First-principles data

With r2SCAN meta-GGA, we obtain for a Ga atom (neighbours O at 1.84, 1.86, 1.87 and 1.89 Å; nearest metal Zn at 3.05 Å) in low-density a-InGaZnO4 model with ρ = 5.53 g·cm⁻³ (defect-free quenched configuration #6) (remark: not checked against measurements; a learned potential made the glass) a Ga 1s binding energy shift without final-state effects, relative to the Ga average in the defect-free film of 0.21 eV.